First-principles data

Compound & Space group & Method & Result \\
\hline
CuGa3P2Se2 & P-4m2 & HSE & net magnetic moment μ 0.00 μB per atom \\
Sr7Au5 & C2/m & r²SCAN & rms group velocity of electrons at the Fermi energy 3.96 10⁵ m/s; plasma frequency ωp along a 2.44 eV; ωp,b 2.26 eV; plasma frequency for light polarized along c 2.52 eV \\
V2In & I4/mmm & r²SCAN+rVV10 & average volume per atom 16.1 Å³ per atom \\
HfNiBe4 & P-6m2 & the bands' velocities (r²SCAN, with PBEsol's spin-orbit correction) & plasma frequency (r2SCAN, with any SOC correction) 4.46 eV \\